DFT results

low-cristobalite SiO2(101) with 4.9 F per nm², ligand transfer F* + B(OCH3)3 → OCH3* + BF(OCH3)2, which hands OCH3 to a top Si atom (originally bonded to 3 O and 1 F), 1.63 nm² surface cell
functional: r²SCAN+rVV10
remark: not checked against measurements
adsorption energy of the reactant in the initial state, negative when bound: -0.42 eV
reaction energy at infinite separation of both reactants and products: 0.11 eV
ΔE_rxn (separated reactants → adsorbed products, before desorption): -0.33 eV
desorption energy of the product molecule: 0.44 eV